Calculated properties

According to r2SCAN+DMFT at 600 K with a fixed double counting, gamma′-Fe3PtN (double counting: fixed, bands: r2scan, kelvin: 600) has a magnetic-ion PDOS normalized to the total DOS at the poorer DMFT gap edge (0 when the gap is absent or determined by a wide band) of 0.00 % and a site-averaged persistent magnetic moment μ_Fe in DMFT of 1.72 Bohr magnetons.
According to r2SCAN+DMFT at 600 K with a fixed double counting, CrB-type vanadium monoboride has a magnetic-ion PDOS normalized to the total DOS at the poorer DMFT gap edge (0 when the gap is absent or determined by a wide band) of 0.00 %.